gas-phase dissociation BMeI2⁺ (rearranged) → BI2 + CH3⁺ by ωB97M-V//ωB97X-D3(BJ) (remark: not checked against measurements) -> dissociation energy at 0 K 5.13 eV
gas-phase fragmentation of the VO2F⁻ anion to VO2⁻ and atomic fluorine by ωB97M-V//ωB97X-D3(BJ) (remark: not checked against measurements; unsure, as CCSD(T) disagrees) -> dissociation energy at 0 K 6.55 eV
gas-phase dissociation As(tBu)Cl2⁺ → As(tBu)Cl + Cl⁺ by ωB97M-V//ωB97X-D3(BJ) (remark: not checked against measurements) -> dissociation energy at 0 K 7.55 eV
gas-phase dissociation GaF3(py)⁺ (in loosely held pieces) → GaF3 + pyridine⁺, py: pyridine by ωB97M-V//ωB97X-D3(BJ) (remark: not checked against measurements) -> dissociation energy at 0 K 0.29 eV
gas-phase dissociation SnCl2(NEt2)⁻ → SnCl2⁻ + NEt2 by ωB97M-V//ωB97X-D3(BJ) (remark: not checked against measurements) -> dissociation energy at 0 K 2.51 eV
the gas-phase dissociation B(allyl)Cl2⁻ → B(allyl)Cl⁻ + Cl by ωB97M-V//ωB97X-D3(BJ) (remark: not checked against measurements) -> dissociation energy at 0 K 3.34 eV
gas-phase dissociation MoCpCl(CO)⁻ → MoCp(CO)⁻ + Cl by ωB97M-V//ωB97X-D3(BJ) (remark: not checked against measurements; a ground state's spin is unsure) -> dissociation energy at 0 K 5.23 eV
the gas-phase dissociation Cu(N2)⁺ → Cu⁺ + N2 by ωB97M-V//ωB97X-D3(BJ) (remark: not checked against measurements) -> dissociation energy at 0 K 1.00 eV
gas-phase dissociation ZnMe(hfac)⁻ → ZnMe + hfac⁻, hfac: hexafluoroacetylacetonato by ωB97M-V//ωB97X-D3(BJ) (remark: not checked against measurements) -> dissociation energy at 0 K 2.23 eV
gas-phase dissociation Ta(NtBu)(NH2)3⁺ → Ta(NtBu)(NH2)2⁺ + NH2 by ωB97M-V//ωB97X-D3(BJ) (remark: not checked against measurements) -> dissociation energy at 0 K 3.09 eV
gas-phase reaction OsO2Cl2⁻ → OsOCl2 + O⁻ by ωB97M-V//ωB97X-D3(BJ) (remark: not checked against measurements) -> dissociation energy at 0 K 5.95 eV
the gas-phase dissociation C2H5F⁺ → CH2FCH2 + H⁺, parent molecule: fluoroethane by ωB97M-V//ωB97X-D3(BJ) (remark: not checked against measurements) -> dissociation energy at 0 K 6.47 eV
gas-phase dissociation Ru(CO)3(CNMe)⁻ → Ru(CO)3⁻ + CNMe, CNMe: methyl isocyanide by ωB97M-V//ωB97X-D3(BJ) (remark: not checked against measurements) -> dissociation energy at 0 K 1.39 eV
gas-phase fragmentation of SiO2⁺ to O⁺ and neutral SiO by ωB97M-V//ωB97X-D3(BJ) (remark: not checked against measurements) -> dissociation energy at 0 K 5.46 eV
gas-phase dissociation MeNHNH2⁺ → CH3NHNH + H⁺, parent molecule: methylhydrazine by ωB97M-V//ωB97X-D3(BJ) (remark: not checked against measurements) -> dissociation energy at 0 K 9.36 eV
gas-phase dissociation NEtMe2⁺ → NEtMe + CH3⁺, parent molecule: ethyldimethylamine by ωB97M-V//ωB97X-D3(BJ) (remark: not checked against measurements) -> dissociation energy at 0 K 5.37 eV